Relaxed structures from a DFT study of interstitial Si near the interface of SiO2 on Si3N4

They can include metastable forms and reference structures, such as a clean host or a free molecule. Learned potentials proposed many of the starting structures, and made any amorphous part.

A periodic cell (H11N81O75Si98, charge -2), relaxed in r2SCAN:
265
Lattice="11.3 0 0 0 11.3 0 0.0291 0.0511 25.4063" pbc="T T T"
O 6.321 10.138 0.086
Si 6.882 8.608 0.191
N 1.82 6.474 0.317
Si 3.231 9.747 0.261
O 10.502 10.587 0.342
O 9.02 5.913 0.378
N 10.742 7.879 0.421
Si 9.687 2.268 0.684
O 4.989 5.947 0.805
N 4.21 8.383 0.773
O 11.141 2.965 0.914
N 1.699 9.284 0.855
N 3.808 11.163 1.04
Si 1.199 2.019 1.053
Si 6.132 4.841 1.106
Si 5.544 10.932 1.23
N 8.358 3.123 1.266
Si 3.506 3.844 1.319
Si 10.042 6.637 1.406
N 6.31 1.061 1.566
O 2.596 2.548 1.673
N 5.116 3.54 1.723
N 9.308 0.897 1.847
N 6.66 7.974 1.795
Si 1.569 6.16 1.95
Si 10.653 11.141 1.897
Si 7.815 1.622 2.047
N 11.246 5.536 1.984
N 0.709 0.901 2.218
N 2.748 4.983 2.32
Si 5.066 8.438 2.338
N 7.143 5.314 2.437
Si 1.354 9.219 2.564
Si 5.561 2.174 2.69
N 5.246 10.082 2.749
Si 8.084 3.921 2.777
Si 3.796 11.046 2.847
Si 7.446 6.966 2.95
N 9.201 7.152 2.893
H 10.324 9.063 2.942
N 11.031 9.79 2.872
N 1.534 7.573 3.055
N 7.115 2.569 3.372
Si 11.03 4.655 3.442
H 3.698 6.908 3.493
N 2.432 10.215 3.497
N 4.349 1.292 3.585
N 0.923 3.46 3.735
N 9.537 3.893 3.705
N 4.468 7.535 3.678
Si 0.753 1.728 3.834
Si 2.428 4.282 3.848
H 9.755 1.819 4.141
N 10.538 1.287 4.485
Si 9.732 6.776 4.542
N 11.229 6.041 4.617
N 6.907 7.454 4.574
N 2.476 5.717 4.706
Si 1.411 6.97 4.726
N 2.022 1.178 4.875
N 3.491 3.574 4.979
Si 3.583 1.905 5.065
H 7.508 2.482 5.128
N 8.508 5.617 5.105
Si 1.97 10.752 5.108
Si 5.319 7.289 5.156
Si 9.094 4.07 5.427
N 0.449 10.454 5.773
Si 10.413 0.34 5.854
N 8.152 2.735 5.885
Si 7.874 6.915 5.927
N 9.382 7.822 5.887
Si 3.366 5.061 5.951
N 4.921 5.752 5.989
N 1.933 7.753 6.206
N 3.154 10.199 6.232
H 5.662 10.74 6.17
H 10.965 4.989 6.324
N 9.072 10.686 6.318
N 4.284 1.56 6.591
N 10.261 4.317 6.602
N 5.159 8.352 6.55
Si 3.441 8.582 6.804
Si 4.445 11.159 6.858
Si 9.465 9.11 6.989
N 10.861 0.916 7.368
N 2.348 5.252 7.36
Si 5.854 5.329 7.393
N 7.079 6.601 7.382
Si 7.517 2.536 7.46
N 6.114 3.608 7.481
Si 0.497 10.735 7.5
N 6.91 0.881 7.792
Si 1.891 6.884 7.779
N 7.829 9.19 7.787
Si 8.113 10.937 7.761
Si 6.436 8.189 7.867
Si 4.753 2.599 7.966
N 10.923 9.382 8.106
N 0.674 3.23 8.22
Si 10.329 3.846 8.213
N 3.255 7.766 8.326
N 1.686 0.308 8.408
N 8.916 2.843 8.453
Si 0.535 1.596 8.562
Si 2.052 4.106 8.605
N 4.386 10.86 8.56
N 3.33 3.054 8.803
N 4.968 5.582 8.816
N 0.694 7.119 9.026
Si 5.791 0.422 9.145
N 8.948 11.277 9.217
N 5.331 1.977 9.512
N 10.338 4.935 9.529
Si 4.387 7.064 9.452
N 5.73 8.166 9.455
Si 0.452 8.778 9.525
Si 2.851 10.974 9.508
Si 9.289 1.639 9.62
H 5.313 4.998 9.572
H 9.431 5.185 9.901
N 10.936 1.666 10.046
N 1.831 4.94 10.083
N 1.935 9.634 10.107
Si 0.362 5.827 10.178
Si 3.858 2.359 10.34
N 6.518 10.694 10.262
Si 8.083 11.236 10.699
N 3.193 0.8 10.784
H 9.041 7.333 10.847
Si 5.986 9.165 10.838
N 8.219 1.676 10.943
N 3.943 6.552 11.025
N 11.127 8.93 11.14
Si 3.053 5.042 11.3
Si 0.314 2.402 11.472
N 3.831 3.546 11.547
N 11.255 6.346 11.781
Si 10.117 7.688 11.791
Si 1.416 9.412 11.777
O 7.222 8.851 11.877
N 4.619 9.139 11.895
Si 3.843 7.657 12.346
N 8.777 10.926 12.262
Si 3.041 0.486 12.515
Si 8.861 1.393 12.491
N 10.31 2.265 12.638
N 2.145 8.019 12.551
O 2.276 5.376 12.697
N 1.661 10.777 12.804
Si 1.234 6.587 12.922
Si 7.575 9.996 13.04
O 5.354 4.63 13.084
N 6.237 11.119 13.085
Si 4.702 10.354 13.209
O 3.135 1.883 13.272
N 9.567 8.101 13.348
Si 4.219 3.28 13.366
O 7.97 1.75 13.792
O 7.33 6.657 13.772
N 4.605 7.065 13.803
H 10.248 8.712 13.806
Si 5.865 5.864 13.946
O 5.438 2.334 13.952
Si 6.488 1.18 14.113
Si 10.978 2.16 14.201
O 0.926 3.171 14.224
O 11.171 0.557 14.361
O 0.75 6.709 14.476
Si 8.306 7.783 14.463
N 7.555 9.342 14.649
Si 1.156 10.852 14.562
O 3.383 3.918 14.694
O 0.557 9.297 14.755
N 4.801 9.639 14.843
Si 4.338 8.024 15.201
Si 2.035 3.349 15.409
O 6.145 5.251 15.425
Si 1.19 7.959 15.434
O 10.09 2.584 15.477
O 6.459 0.459 15.583
O 2.789 7.984 15.596
Si 6.286 10.127 15.615
O 8.973 7.472 15.915
O 2.26 1.907 16.077
O 5.24 7.416 16.441
O 1.293 4.364 16.527
Si 6.038 6.036 16.809
Si 1.658 0.525 16.875
Si 10.251 1.891 16.932
O 10.08 5.436 17.02
O 0.683 7.865 16.971
O 11.317 0.708 17.053
O 6.201 9.821 17.228
O 8.767 1.371 17.267
Si 9.042 6.638 17.302
Si 0.023 4.522 17.545
O 7.476 6.241 17.548
O 1.913 10.214 17.46
O 5.206 5.054 17.76
O 10.692 3.084 17.937
Si 1.139 8.976 18.1
O 4.577 2.633 18.293
O 2.192 1.227 18.353
O 7.147 3.158 18.419
Si 7.878 1.711 18.543
Si 5.659 3.781 18.635
Si 5.812 10.637 18.577
O 4.346 11.276 18.649
O 9.515 7.402 18.678
O 11.04 9.519 18.736
O 6.78 0.59 18.757
Si 3.661 1.429 18.911
O 0.438 5.177 18.974
O 1.998 8.153 19.239
Si 9.894 8.729 19.535
O 8.869 1.56 19.812
O 8.518 9.542 19.765
O 5.984 9.725 19.926
O 5.704 4.444 20.122
O 3.824 6.429 20.252
O 3.66 1.894 20.484
Si 0.642 4.9 20.541
Si 2.479 7.313 20.53
O 1.697 3.68 20.676
Si 7.318 9.752 20.839
Si 4.822 5.423 21.057
O 1.318 6.292 21.086
O 10.508 8.648 21.066
Si 8.88 0.922 21.283
Si 3.018 3.064 21.375
O 10.568 4.465 21.358
O 7.611 11.208 21.551
O 10.191 11.305 21.553
O 2.888 8.362 21.722
O 3.931 4.329 21.867
O 5.794 6.307 22.006
O 7.224 8.569 21.954
Si 10.806 9.904 22.076
O 8.911 2.287 22.179
O 1.098 10.196 22.27
Si 9.995 3.453 22.523
O 2.602 2.331 22.74
Si 6.788 7.276 22.84
Si 2.178 9.174 22.91
O 11.26 2.608 23.049
O 8.104 6.419 23.277
O 10.15 9.477 23.493
Si 1.414 2.866 23.658
O 1.469 4.549 23.741
O 9.324 4.251 23.776
O 1.267 8.141 23.775
O 3.684 6.51 23.976
O 3.202 9.826 24.013
N 6.114 7.743 24.357
Si 8.344 5.333 24.467
Si 2.542 5.472 24.554
H 9.588 1.777 24.745
O 1.556 1.837 24.909
O 6.916 4.777 25.046
Si 4.698 7.158 25.108
Si 9.975 9.274 25.074
O 3.386 4.23 25.173
O 8.456 8.867 25.312
Si 1.095 7.997 25.366

A periodic cell (H11N81O75Si98, charge -1, net moment 1 μB), relaxed in r2SCAN:
265
Lattice="11.3 0 0 0 11.3 0 0.0291 0.0511 25.4063" pbc="T T T"
O 6.327 10.16 0.089
Si 6.886 8.634 0.203
N 1.826 6.5 0.315
Si 3.231 9.768 0.267
O 10.511 10.603 0.333
O 9.022 5.932 0.365
N 10.745 7.892 0.412
Si 9.686 2.281 0.684
O 4.995 5.962 0.789
N 4.211 8.403 0.774
O 11.137 2.981 0.927
N 1.699 9.301 0.855
N 3.809 11.181 1.041
Si 1.193 2.032 1.058
Si 6.138 4.852 1.087
Si 5.545 10.947 1.232
N 8.351 3.133 1.256
Si 3.509 3.857 1.301
Si 10.047 6.646 1.397
N 6.309 1.076 1.561
O 2.601 2.559 1.653
N 5.119 3.552 1.704
N 9.309 0.908 1.841
N 6.661 7.989 1.798
Si 1.57 6.17 1.943
Si 10.655 11.15 1.892
Si 7.813 1.633 2.042
N 11.25 5.541 1.971
N 0.712 0.906 2.217
N 2.75 4.991 2.308
Si 5.067 8.452 2.339
N 7.146 5.323 2.42
Si 1.351 9.225 2.563
Si 5.559 2.19 2.681
Si 8.084 3.931 2.769
N 5.247 10.095 2.751
Si 3.795 11.056 2.842
Si 7.448 6.971 2.939
N 9.203 7.152 2.884
H 10.32 9.072 2.944
N 11.028 9.797 2.865
N 1.531 7.578 3.054
N 7.112 2.583 3.368
Si 11.036 4.646 3.423
H 3.697 6.915 3.479
N 2.434 10.218 3.49
N 4.347 1.301 3.573
N 0.932 3.455 3.721
N 9.546 3.881 3.689
N 4.467 7.537 3.672
Si 0.759 1.724 3.832
Si 2.435 4.278 3.832
H 9.758 1.804 4.123
N 10.543 1.288 4.484
Si 9.732 6.756 4.524
N 11.231 6.025 4.607
N 6.909 7.441 4.567
N 2.482 5.71 4.699
Si 1.409 6.958 4.716
N 2.024 1.171 4.879
N 3.498 3.565 4.964
Si 3.587 1.898 5.054
H 7.521 2.463 5.118
N 8.507 5.592 5.086
Si 5.321 7.275 5.144
Si 1.974 10.743 5.099
Si 9.104 4.05 5.414
Si 10.41 0.324 5.837
N 0.449 10.438 5.752
N 8.17 2.708 5.876
Si 3.375 5.042 5.935
Si 7.875 6.888 5.911
N 9.38 7.795 5.868
N 4.928 5.734 5.978
H 5.671 10.721 6.126
N 1.93 7.731 6.204
N 3.154 10.174 6.222
H 10.954 4.989 6.329
N 9.07 10.665 6.297
N 5.16 8.334 6.542
N 4.293 1.537 6.577
N 10.255 4.311 6.606
Si 3.441 8.556 6.796
Si 4.459 11.133 6.824
Si 9.454 9.084 6.956
N 2.358 5.212 7.348
N 10.852 0.884 7.364
Si 7.532 2.506 7.447
Si 5.865 5.301 7.374
N 7.084 6.576 7.37
N 6.129 3.579 7.468
Si 0.491 10.704 7.475
Si 8.117 10.908 7.742
N 6.918 0.852 7.778
Si 1.9 6.839 7.756
Si 6.435 8.161 7.847
N 7.827 9.165 7.769
Si 4.769 2.57 7.948
N 10.912 9.342 8.063
N 0.677 3.2 8.213
Si 10.331 3.816 8.207
N 3.263 7.716 8.312
N 1.689 0.275 8.376
Si 0.544 1.563 8.541
N 8.927 2.803 8.453
N 4.402 10.825 8.53
Si 2.062 4.069 8.591
N 3.343 3.022 8.791
N 4.98 5.539 8.804
N 0.688 7.052 8.994
Si 5.802 0.387 9.124
N 8.951 11.241 9.207
Si 4.393 7.016 9.433
N 5.73 8.127 9.438
Si 2.859 10.925 9.449
N 5.346 1.943 9.499
N 10.34 4.881 9.546
Si 0.431 8.71 9.451
Si 9.311 1.596 9.612
H 5.344 4.96 9.556
H 9.433 5.13 9.918
N 10.96 1.614 10.043
N 1.934 9.563 10.015
N 1.839 4.891 10.084
Si 0.369 5.774 10.17
Si 3.871 2.319 10.314
N 6.523 10.658 10.251
N 3.201 0.754 10.732
Si 8.091 11.193 10.685
H 9.028 7.245 10.849
Si 5.983 9.124 10.812
N 8.266 1.63 10.958
N 3.952 6.5 11.015
N 11.117 8.852 11.076
Si 3.063 4.99 11.297
Si 0.358 2.291 11.478
N 3.821 3.479 11.552
Si 1.413 9.317 11.652
N 11.268 6.294 11.786
Si 10.113 7.623 11.77
O 7.198 8.792 11.872
N 4.609 9.098 11.868
Si 3.85 7.612 12.323
N 8.767 10.849 12.257
Si 3.03 0.436 12.438
Si 8.888 1.302 12.5
N 2.147 7.983 12.527
N 1.579 10.752 12.598
N 10.398 2.054 12.695
O 2.299 5.325 12.712
Si 1.249 6.537 12.918
Si 7.539 9.946 13.023
O 5.283 4.594 13.12
N 6.213 11.081 13.053
Si 4.68 10.312 13.175
O 3.109 1.798 13.266
N 9.556 8.05 13.328
Si 4.198 3.208 13.366
O 7.986 1.687 13.785
O 7.317 6.608 13.801
N 4.602 7.038 13.795
H 10.235 8.659 13.785
O 5.443 2.28 13.89
Si 5.843 5.819 13.961
Si 6.491 1.135 14.077
Si 11.035 2.04 14.258
O 0.976 3.046 14.314
Si 1.227 10.702 14.289
O 0.802 6.662 14.495
Si 8.289 7.762 14.451
O 0.069 0.48 14.604
N 7.517 9.313 14.642
O 0.626 9.238 14.698
O 3.405 3.738 14.793
N 4.774 9.627 14.819
Si 4.369 8.005 15.185
O 6.115 5.2 15.443
Si 1.247 7.918 15.433
O 10.082 2.496 15.47
Si 2.06 3.198 15.508
O 6.444 0.44 15.556
Si 6.247 10.118 15.613
O 2.834 7.937 15.654
O 8.99 7.52 15.9
O 2.196 1.703 16.233
O 5.336 7.44 16.395
O 1.325 4.209 16.619
Si 6.086 6.042 16.798
Si 10.121 1.975 16.989
O 10.207 5.556 16.965
O 0.71 7.984 16.961
O 8.634 1.451 17.248
O 6.086 9.879 17.241
O 11.222 0.845 17.323
Si 9.091 6.684 17.278
Si 1.529 0.756 17.399
O 1.82 10.427 17.446
O 7.546 6.206 17.506
Si 0.031 4.553 17.568
O 5.213 5.149 17.798
O 10.51 3.212 17.947
Si 1.119 9.091 18.095
O 4.506 2.738 18.326
O 7.091 3.222 18.486
Si 7.796 1.765 18.57
Si 5.73 10.694 18.598
O 4.26 0.07 18.72
Si 5.617 3.873 18.685
O 9.532 7.462 18.656
O 11.014 9.602 18.725
O 6.678 0.664 18.764
O 2.13 1.429 18.753
O 0.487 5.188 18.978
Si 3.706 1.554 19.097
O 2.025 8.31 19.218
Si 9.872 8.791 19.531
O 8.483 9.586 19.744
O 8.844 1.562 19.778
O 5.944 9.787 19.94
O 5.64 4.514 20.171
O 3.808 6.519 20.244
Si 2.476 7.423 20.514
O 3.844 2.043 20.637
Si 0.688 4.963 20.558
O 1.785 3.777 20.71
Si 7.296 9.811 20.84
O 1.306 6.402 21.042
O 10.499 8.707 21.047
Si 4.802 5.541 21.093
Si 8.871 0.969 21.273
O 10.611 4.513 21.349
O 10.174 0.044 21.546
Si 3.083 3.19 21.483
O 7.59 11.272 21.535
O 2.884 8.455 21.71
O 3.936 4.484 21.98
O 5.801 6.431 21.983
O 7.241 8.646 21.967
O 8.919 2.353 22.129
Si 10.79 9.948 22.085
O 1.08 10.247 22.28
Si 10.012 3.502 22.507
O 2.624 2.406 22.795
Si 6.807 7.348 22.851
Si 2.168 9.231 22.923
O 11.268 2.638 23.023
O 8.11 6.464 23.266
O 10.132 9.499 23.487
Si 1.397 2.907 23.683
O 9.333 4.296 23.75
O 1.445 4.591 23.753
O 1.268 8.176 23.77
O 3.684 6.549 23.971
O 3.198 9.871 24.018
N 6.12 7.779 24.363
Si 8.345 5.367 24.451
Si 2.545 5.504 24.551
H 9.6 1.803 24.736
O 1.522 1.849 24.908
O 6.92 4.8 25.023
Si 4.703 7.184 25.106
Si 9.976 9.29 25.075
O 3.382 4.251 25.155
O 8.46 8.886 25.32
Si 1.098 8.019 25.364

A periodic cell (H11N81O75Si98), relaxed in r2SCAN:
265
Lattice="11.3 0 0 0 11.3 0 0.0291 0.0511 25.4063" pbc="T T T"
O 6.328 10.161 0.089
Si 6.887 8.635 0.202
N 1.829 6.502 0.311
Si 3.232 9.772 0.269
O 10.512 10.602 0.333
O 9.021 5.932 0.366
N 10.747 7.893 0.41
Si 9.689 2.28 0.684
O 4.993 5.963 0.79
N 4.212 8.405 0.773
O 11.139 2.981 0.932
N 1.701 9.303 0.857
N 3.81 11.183 1.045
Si 1.195 2.032 1.058
Si 6.136 4.852 1.086
Si 5.547 10.947 1.232
N 8.351 3.13 1.253
Si 3.51 3.856 1.298
Si 10.049 6.646 1.392
N 6.311 1.075 1.564
O 2.602 2.559 1.654
N 5.12 3.552 1.705
N 9.313 0.908 1.846
N 6.662 7.989 1.797
Si 1.574 6.169 1.939
Si 10.657 11.148 1.89
Si 7.816 1.63 2.041
N 11.254 5.542 1.968
N 0.715 0.905 2.219
N 2.754 4.992 2.307
Si 5.068 8.452 2.337
N 7.146 5.322 2.42
Si 1.353 9.225 2.562
Si 5.562 2.19 2.68
Si 8.085 3.929 2.764
N 5.249 10.093 2.753
Si 3.799 11.055 2.842
Si 7.45 6.969 2.933
N 9.206 7.147 2.883
H 10.323 9.072 2.942
N 11.03 9.797 2.869
N 1.534 7.577 3.054
N 7.116 2.582 3.37
Si 11.041 4.641 3.414
H 3.701 6.912 3.477
N 2.437 10.215 3.494
N 4.351 1.299 3.577
N 0.937 3.453 3.723
N 9.55 3.878 3.683
N 4.469 7.537 3.673
Si 0.764 1.723 3.829
Si 2.439 4.276 3.828
H 9.758 1.78 4.101
N 10.548 1.293 4.49
Si 9.735 6.748 4.518
N 11.235 6.02 4.607
N 6.914 7.433 4.568
N 2.486 5.706 4.701
Si 1.411 6.953 4.709
N 2.026 1.17 4.886
N 3.502 3.562 4.964
Si 3.59 1.895 5.052
H 7.528 2.455 5.109
N 8.514 5.582 5.092
Si 5.326 7.27 5.138
Si 1.977 10.742 5.096
Si 9.112 4.038 5.403
Si 10.413 0.324 5.835
N 0.452 10.437 5.756
N 8.174 2.699 5.872
Si 3.382 5.035 5.928
Si 7.878 6.877 5.907
N 9.382 7.788 5.866
N 4.932 5.731 5.981
H 5.68 10.717 6.132
N 1.934 7.726 6.205
N 3.153 10.172 6.231
H 10.972 4.967 6.308
N 9.074 10.664 6.3
N 5.164 8.329 6.544
N 4.295 1.533 6.583
N 10.27 4.293 6.594
Si 3.445 8.55 6.791
Si 4.463 11.129 6.822
Si 9.45 9.078 6.943
N 2.367 5.203 7.349
N 10.852 0.879 7.371
Si 7.536 2.504 7.439
Si 5.871 5.297 7.371
N 7.09 6.571 7.372
N 6.134 3.573 7.473
Si 0.494 10.701 7.471
Si 1.91 6.83 7.745
Si 8.124 10.902 7.743
N 6.928 0.848 7.789
Si 6.44 8.155 7.839
N 7.831 9.163 7.774
Si 4.775 2.565 7.947
N 10.911 9.34 8.06
N 0.682 3.194 8.224
Si 10.336 3.812 8.195
N 3.268 7.708 8.314
N 1.687 0.269 8.387
Si 0.546 1.558 8.541
N 8.931 2.802 8.451
N 4.411 10.824 8.536
Si 2.069 4.064 8.587
N 3.348 3.017 8.8
N 4.988 5.529 8.807
N 0.695 7.042 8.992
Si 5.814 0.386 9.125
N 8.962 11.235 9.214
Si 4.4 7.007 9.426
N 5.737 8.12 9.44
Si 0.427 8.697 9.426
Si 2.873 10.922 9.435
N 5.349 1.937 9.508
N 10.345 4.872 9.544
Si 9.31 1.595 9.605
H 5.371 4.961 9.557
H 9.434 5.136 9.896
N 1.954 9.547 9.996
N 10.96 1.614 10.053
N 1.843 4.88 10.089
Si 0.375 5.763 10.161
Si 3.877 2.316 10.313
N 6.531 10.656 10.26
N 3.193 0.748 10.739
Si 8.102 11.189 10.687
H 9.03 7.249 10.836
Si 5.997 9.117 10.803
N 8.261 1.629 10.954
N 3.958 6.487 11.017
N 11.136 8.835 11.074
Si 3.065 4.979 11.297
Si 0.343 2.328 11.463
N 3.806 3.46 11.57
Si 1.452 9.243 11.6
N 11.277 6.284 11.785
Si 10.117 7.606 11.762
O 7.211 8.796 11.877
N 4.618 9.087 11.869
Si 3.874 7.593 12.324
N 8.778 10.863 12.282
Si 3.048 0.448 12.434
Si 8.863 1.327 12.498
N 2.164 7.97 12.537
N 1.579 10.714 12.581
N 10.38 2.078 12.701
O 2.305 5.317 12.721
Si 1.255 6.524 12.913
Si 7.536 9.952 13.028
N 6.208 11.084 13.05
O 5.276 4.581 13.13
Si 4.688 10.296 13.169
O 3.062 1.78 13.296
N 9.551 8.015 13.325
Si 4.185 3.212 13.375
O 7.963 1.713 13.783
O 7.307 6.596 13.799
N 4.606 7.028 13.801
H 10.276 8.492 13.849
O 5.405 2.255 13.891
Si 5.841 5.802 13.973
Si 0.797 10.64 14.009
Si 6.478 1.135 14.081
Si 10.999 2.161 14.257
O 0.962 3.118 14.321
O 0.788 6.697 14.486
Si 8.272 7.75 14.45
O 0.094 0.568 14.633
N 7.506 9.306 14.641
O 3.4 3.734 14.803
O 0.635 9.284 14.771
N 4.761 9.632 14.817
Si 4.384 8.002 15.184
O 10.057 2.533 15.487
Si 2.056 3.202 15.524
O 6.115 5.189 15.451
Si 1.265 7.897 15.466
O 6.446 0.437 15.555
O 2.841 7.95 15.647
Si 6.239 10.118 15.625
O 9.001 7.518 15.887
O 2.162 1.674 16.187
O 5.348 7.44 16.388
O 1.333 4.198 16.647
Si 6.093 6.037 16.806
Si 10.099 1.999 17.012
O 10.223 5.564 16.957
O 0.71 7.989 16.969
O 8.613 1.473 17.244
O 6.063 9.88 17.244
O 11.2 0.858 17.303
Si 9.101 6.689 17.276
Si 1.508 0.765 17.396
O 1.798 10.435 17.407
O 7.557 6.208 17.496
Si 0.034 4.564 17.593
O 5.21 5.16 17.804
O 10.506 3.226 17.968
Si 1.115 9.107 18.11
O 4.494 2.745 18.314
O 7.078 3.23 18.492
Si 7.777 1.772 18.577
O 9.542 7.476 18.643
Si 5.712 10.698 18.608
O 4.239 0.074 18.718
O 6.656 0.672 18.749
O 2.119 1.449 18.73
Si 5.603 3.878 18.693
O 11.006 9.618 18.717
O 0.484 5.211 18.99
Si 3.697 1.564 19.094
O 2.028 8.329 19.218
Si 9.866 8.802 19.533
O 8.471 9.585 19.738
O 8.836 1.553 19.769
O 5.935 9.793 19.944
O 5.622 4.516 20.175
O 3.804 6.529 20.245
Si 2.479 7.439 20.523
O 3.831 2.054 20.629
Si 0.687 4.98 20.575
O 1.784 3.792 20.706
Si 7.29 9.813 20.844
O 1.304 6.422 21.047
O 10.503 8.717 21.04
Si 4.794 5.55 21.102
Si 8.867 0.973 21.273
O 10.61 4.526 21.355
O 10.17 0.047 21.539
Si 3.075 3.2 21.486
O 7.585 11.277 21.53
O 2.887 8.475 21.709
O 3.928 4.493 21.986
O 5.801 6.436 21.98
O 7.241 8.647 21.966
O 8.918 2.362 22.116
Si 10.79 9.956 22.088
O 1.079 10.257 22.279
Si 10.01 3.507 22.51
O 2.617 2.406 22.789
Si 6.808 7.349 22.854
Si 2.168 9.245 22.927
O 11.265 2.64 23.02
O 8.11 6.464 23.264
O 10.129 9.502 23.485
Si 1.394 2.908 23.684
O 1.445 4.593 23.748
O 9.331 4.295 23.753
O 1.27 8.185 23.768
O 3.685 6.55 23.968
O 3.199 9.882 24.021
N 6.119 7.78 24.363
Si 8.343 5.368 24.451
Si 2.547 5.505 24.548
H 9.607 1.799 24.737
O 1.521 1.85 24.908
O 6.919 4.801 25.023
Si 4.702 7.185 25.106
Si 9.976 9.29 25.074
O 3.381 4.25 25.153
O 8.46 8.884 25.319
Si 1.1 8.022 25.362
